GaSc<sub>2</sub>Mg (space group Fm-3m)
functional: hybrid DFT (HSE06)
electronic DOS in a window of about ±0.2 eV centered on the Fermi energy: 0.452 states/eV per atom
avg. Fermi velocity v<sub>F</sub>: 4.370 10⁵ m/s

Zr<sub>3</sub>Zn (space group P6<sub>3</sub>/mmc)
functional: PET-OMAD-S (machine-learned potential)
formation enthalpy: -0.12 eV/atom

YGaOSe2 (space group P4/nmm), on the lattice of YInOSe2
functional: DFT-PBEsol
theoretical bandgap: 0.55 eV

AuYLaGe (space group Amm2)
functional: DFT-PBEsol
formation enthalpy: -0.85 eV/atom

Pb4GeTe5 (space group I4/mmm)
functional: GFN1-xTB (tight binding)
V/N: 28.4 Å³ per atom

HgZnSTe (space group R3m)
functional: r2SCAN0
theoretical bandgap: 0.63 eV

alpha-germanium nitride, +2.4% uniaxial strain along [11-20], other dimensions held
functional: r2SCAN+D3(BJ)
total energy per atom referenced to zero strain: 7.042 meV/atom
longitudinal stress in uniaxial tension (+) or compression (−): 7.562 GPa

YSeO3F (space group P21/m), +0.75% uniaxial strain along [100]
functional: DFT (r2SCAN)
static relative permittivity: 7.6

ordered Cu<sub>2</sub>ZnGeSe<sub>2.5</sub>S<sub>1.5</sub> (space group P1)
functional: AM05
remark: doubtful: the gap is so narrow that the bands may be inverted
effective mass of electrons: 0.07 m0

AgLa<sub>2</sub> (space group I4/mmm)
functional: r2SCAN+D4
formation enthalpy: -0.14 eV/atom

C<sub>7</sub>Si (space group R3m)
functional: DFT-PBEsol
remark: without LO-TO splitting
highest optical phonon frequency at Γ: 1267 cm⁻¹

TlInK<sub>2</sub>I<sub>6</sub> (space group R3)
functional: PET-OMat-S (machine-learned potential)
V/N: 47.4 Å³ per atom

Ga<sub>2</sub>AgLiS<sub>4</sub> (space group I-42m), +1.2% biaxial strain in the (001) plane
functional: HISS
V/N: 20.7 Å³ per atom

Pd<sub>2</sub>In<sub>4</sub>MgSr (space group Immm)
functional: DFT-PBEsol
electronic DOS in a window of about ±0.2 eV centered on the Fermi energy: 0.395 states/eV per atom

AgCl3 (space group R-3m)
functional: hybrid DFT (HSE06)
V/N: 27.9 Å³ per atom

InGaNAs (space group R3m)
functional: MACE-MPA-0 (machine-learned potential)
formation enthalpy: -0.01 eV/atom

VTi<sub>3</sub>C<sub>4</sub> (space group Pm-3m)
functional: hybrid DFT (HSE06)
remark: doubtful: it includes the strain energy of another functional's geometry
energy of mixing ΔE<sub>mix</sub> (reference states: TiC and VC, both in space group Fm-3m): 5.585 meV/atom

Zn<sub>3</sub>La (space group Pmmn)
functional: hybrid DFT (HSE06)
theoretical bandgap: 0.00 eV

CoPdCu2N (space group P4/mmm), -4.5% biaxial strain in the (001) plane, other dimensions held
functional: DFT-PBEsol
theoretical bandgap: 0.00 eV

SnCoO<sub>2</sub> (space group P6<sub>3</sub>/mmc), on the lattice of CrSnO2
functional: LDA+SOC
electronic DOS in a window of about ±0.2 eV centered on the Fermi energy: 0.263 states/eV per atom

Li2InGaSeTe3 (space group P1), at 6 GPa
functional: hybrid DFT (HSE06)
V/N: 22.2 Å³ per atom

CuRuTi (space group I4mm)
functional: DFT-PBEsol
V/N: 13.5 Å³ per atom

TaAgCs<sub>2</sub>Se<sub>4</sub> (space group Fddd)
functional: DFT (r2SCAN)
hole effective mass (harmonic mean over directions): 1.432 m0
Hill-averaged shear modulus G<sub>H</sub>: 6.78 GPa
VRH-averaged elastic modulus E: 17.63 GPa
highest Γ-point phonon frequency of the simulation cell: 282.3 cm⁻¹
ν<sub>H</sub>: 0.300
v<sub>L</sub> (polycrystal): 2.184 km/s

In<sub>2</sub>TiY<sub>2</sub> (space group Immm)
functional: SevenNet-l3i5 (machine-learned potential)
remark: without LO-TO splitting
highest optical phonon frequency at Γ: 172 cm⁻¹